{"compound": "perovskite-structured SrTiO3", "system": "stress-free, space group Cc", "method": "r²SCAN+rVV10", "remark": "not checked against measurements; its symmetry isn't settled", "VBM O fraction": 0.98, "CBM Ti fraction": 0.93}
{"compound": "aqueous-phase conversion of [Ge(HO2)(OH)4]⁻ to [Ge(HO2)(OH)5]²⁻ that consumes H2O and liberates H⁺", "system": "ligand, in any protonation state: peroxide", "method": "ωB97M-V/SMD//B3LYP-D4 with no outer waters and a literature proton hydration energy", "remark": "this method missed its lab check; the method's mean absolute error on like measurements is 4.1 log units", "acid dissociation exponent at 25 °C": 17.0, "standard Gibbs free energy of reaction at 25 °C [kJ/mol]": 97.3}
{"compound": "the gas-phase reaction ReO3Br → ReO3 + Br", "method": "PBE0-D3(BJ)", "Re-Br bond length to the leaving ligand in the reactant [Å]": 2.369, "total Wiberg-Mayer bond index to the leaving ligand": 0.85, "reciprocal of the compliance constant of the bond that breaks [N/m]": 273, "Q_Bader(L), L = leaving ligand, reactant geometry [e]": -0.35, "De (frozen fragment geometries) [kJ/mol]": 379}
{"compound": "elementary step *TiHN → *TiN + *H over N/Ti-terminated TiN(100)", "method": "optB88-vdW//rev-vdW-DF2", "remark": "this method puts whole depositions too far uphill", "reaction energy relative to isolated adsorbed species, without coadsorbate interactions [eV]": 0.99}